{"formula": "Pca2₁ HfO2 with 3.12% Mg on cation sites, compensated by vacancies on 1.56% of O sites", "case": "(001) film, in-plane biaxial strain -2%, a single quasi-random Hf31MgO63 configuration", "xc": "r2SCAN+rVV10", "mean Z* of Mg [e]": 2.25, "mean Z* of Hf [e]": 5.17, "mean Z* of O [e]": -2.58}